formula; space group; system; theory; remark; top optical phonon [cm⁻¹]
Al4LaNb; F-43m; using the ScNbAl4 cell parameters; r²SCAN; without LO-TO splitting; 521